| formula | symmetry | system | functional | remark | result | lab value |
|---|---|---|---|---|---|---|
| AgCuAu$_2$ | P4/mmm, no. 123 | - | MS2 | - | density of states within about 0.2 eV of the Fermi energy 0.293 states/eV per atom; average Fermi velocity 10.63 10⁵ m/s | - |
| InAl2Sb3 | P3m1 | at 1.5 GPa | DFT (r2SCAN) | - | a 4.416 Å; lattice constant c 10.84 Å; density 4.847 g/cm^3; average nearest-neighbour interatomic distance 2.675 Å | - |
| Ga$_2$Al$_2$NAs$_3$ | Cm, no. 8 | - | DFT (PBE) | - | E$_f$ -0.3 eV/atom | - |
| PbCd2S3 | Cc | -1.2% uniaxial strain along [010] | RPBE | doubtful | hole effective mass (harmonic mean over directions) 1.076 m_0 | - |
| zincblende CdSe | F$\bar{4}$3m, no. 216 | - | DFT (PBEsol) | without LO-TO splitting | highest optical phonon frequency at Γ 167 cm^-1 | zone-centre TO phonon 169 cm⁻¹ (zincblende, 300 K) |
| monoclinic BaBiO3 | C2/m | +2.25% shear strain between [100] and [010] | PBE+D4 | - | density of states within about 0.2 eV of the Fermi energy 0.043 states/eV per atom; strain-induced change in total energy 0.932 meV/atom; shear stress 0.707 GPa | - |
| PbMg$_3$Se$_2$Te$_2$ | Pm, no. 6 | same cell size and shape as PbCd$_3$Se$_2$Te$_2$ | DFT (PBE) | - | m$_e$* 0.68 m_0 | - |
| Cd$_7$Al | P4/mmm, no. 123 | - | PET-OMat-S (machine-learned potential) | - | average volume per atom 22 Å^3/atom | - |